DFT results

With r2SCAN, we obtain for As1 Cr3 N1 [I4/mcm] a plasma frequency of 3.76 eV, a rms Fermi velocity of 3.53 ×10⁵ m/s, a resistivity times mean free path of 13.1 ×10⁻¹⁶ Ω m², a lowest plasma frequency of 3.60 eV, a highest plasma frequency of 4.07 eV and a resistivity times mean free path along best axis of 12.8 ×10⁻¹⁶ Ω m².